Simulation summary

Calculations on Ir₂Ru₂La₂AsP₃ (C2) with OFR2 yield a calculated band gap of 0.00 eV.
With HSE12+SOC, we obtain for TiTaNbHfC₄ (P1̄) a calculated band gap of 0.00 eV.